VRh in Cmmm, +3% biaxial strain in the (100) plane by SevenNet-0 (machine-learned potential) (remark: without LO-TO splitting) => highest phonon wavenumber at q = 0 (without LO–TO splitting) 280 cm^-1
YCuSnSe3 in Ama2 by HSE06 => calculated band-gap energy 1.6 eV
LaAgPt2In2 in Cccm by PBEsol => mean atomic volume 21 Å^3/atom
rock-salt ZnO in Fm-3m by HSE06 => calculated band-gap energy 2.7 eV; vs experiment: ZnO (hexagonal): band gap 3.3 eV (4 K, direct)
Ti₂CN₄ in P3̄m1, constrained to the Hf₂CN₄ lattice by HSE06 => calculated minimum direct band gap 2.336 eV
Cu₂PdCoN in P4/mmm, (001) in-plane biaxial strain of -1.5% by AM05 => mean atomic volume 11 Å^3/atom
ScYLa₂O₆ in R3 by rVV10 => average electron effective mass 0.66 m₀
TaRhCoZn in I-4m2, at 20 GPa by PBEsol => DOS within ~0.2 eV of E_F 0.349 states/eV per atom, Fermi velocity averaged over the Fermi surface 5.506 10⁵ m/s
AgMg2BO4 in I-42m by HSE06 => mean atomic volume 10 Å^3/atom
ordered Ga₀.₄In₀.₄Al₀.₂N in R3̄m by MACE-MPA-0 (machine-learned potential) => mean atomic volume 11 Å^3/atom
Mn₂TaS₆ in C2/m by optB86b-vdW (remark: doubtful: it includes the strain energy of another functional's geometry) => E_f -0.9 eV atom⁻¹
NiO₂F₂ in P1̄, +1.2% uniaxial strain parallel to [010] by rVV10 => E_strained − E_unstrained 0.369 meV/atom, uniaxial stress (tension positive) 0.836 GPa